First-principles data

- BaLaMgSbO6 (space group Pc, No. 7): PBEsol density 6.60 g/cm³
- ErCo3Si2 (space group P63/mmc), (21-31) surface, no spin: r²SCAN surface energy 2.49 J/m²
- Ba8SiO6(001) surface (space group I4/mmm, No. 139): r²SCAN adsorption energy of whole CH4 in r2SCAN -0.09 eV
- CuPdSi2O6 (space group Pmma, No. 51): r2SCAN+U+rVV10 bulk modulus 55 GPa